DFT results

Compound & Space group & Case & Functional & Result \\
\hline
SnCd11Mg4Te16 & I-42m & - & HSEsol & total magnetic moment per atom 0.00 μ_B/atom \\
Ag4Sn & P21/m & - & r2SCAN+rVV10 & area-weighted mean surface energy from the Wulff construction 1.041 J/m²; dominant facet family's share of the equilibrium crystal shape (ECS) area 15 %; particle flatness (Wulff model) 1.04; elongation of the Wulff shape 1.05; particle sphericity from the Wulff construction 0.95; formation energy ΔE_f for a 5 nm crystallite 0.149 eV/atom \\
Ti6O & P-31m & - & r2SCAN & ΔH_f -0.88 eV/atom \\
SnScCuS3 & Pnma & - & r2SCAN+rVV10 & mean atomic volume 19.3 Å3/atom \\
Ti5Si & R32 & - & LDA & ΔH_f -0.32 eV/atom \\
GaCdSbTe & R3m & - & r2SCAN & calculated VBM–CBM gap 0.26 eV \\
ordered In0.25Ga0.75N5O14 & I-4 & (110) surface plane & r2SCAN+rVV10 & surface energy γ 0.18 J/m² \\
GaV8C4 & C2/m & neutral Ga monovacancy (v_{Ga}) & LDA & vacancy-induced Δμ_tot 0.00 Bohr magnetons \\
Sc5Sb2Te2 & Cmce & - & r2SCAN+rVV10 & ΔH_f -1.10 eV/atom \\
NiCo2V & P4/mmm & - & r2SCAN & incompressibility 206 GPa \\
NiSi64 & R-3m & Cu at the Ni position (Cu_{Ni}) & r2SCAN, against HSE06's band edges & position of the defect's donor level below E_CBM 0.12 eV; deepest defect level measured from the nearest band edge 0.12 eV \\
Sb2AsS2 & C2/m & - & r2SCAN+D4 & incompressibility 32 GPa \\